1. Rb3KHg2F9 (P-3m1): DFT-r2SCAN Hg 5d PDOS at EF (states/eV/Hg atom) 0.48, F 2p PDOS at EF (states/eV/F atom) 0.20
2. La8AuSn2 (C2/m): DFT-r2SCAN absorption cross section per unit volume of a small sphere in water from 400 to 700 nm 18 μm²/μm³, absorption cross section per unit volume of a small sphere in water from 700 to 1350 nm 4.8 μm²/μm³
3. monoclinic Cs₃Zr₂P₅S₁₈ (Cc): DFT-HSE06 calculated bandgap energy 2.91 eV
4. monoclinic WO(PO₄) (C2/c): r²SCAN+U average electron effective mass 1.20 m0
5. orthorhombic Li₄ZnN₃H₃ (Imm2): DFT-r2SCAN a-axis electron effective mass 0.27 m0, electron effective mass along b 0.48 m0, conduction-band effective mass along c 0.51 m0
6. rhombohedral K₃La₃PtO₈ (R-3m): DFT-r2SCAN volume per atom 18.2 A^3/atom
7. orthorhombic Sr₃Fe₂CmO₈ (Amm2): r²SCAN+U M_tot 0.00 μB per formula unit
8. tetragonal BaIn₂Se₄ (I422): r²SCAN+rVV10 conduction-band density-of-states effective mass 0.65 m0, 300 K effective density of conduction-band states NC 1.3e+19 per cm³, energy difference between the first and second conduction bands 1.30 eV, hole effective mass mh* 1.2 m0, density of states effective mass of holes 3.4 m0, Nv at room temperature 1.6e+20 per cm³